Simulation summary

We ran r2SCAN+rVV10 on orthorhombic GaNaTe2 (Fdd2) (non-spin-polarized) and found that its cell volume per atom is 31.3 Å³/atom.

When trigonal Sc18CsC9 (P-31m) is calculated with DFT (r2SCAN), the cell volume per atom is 22.2 Å³/atom.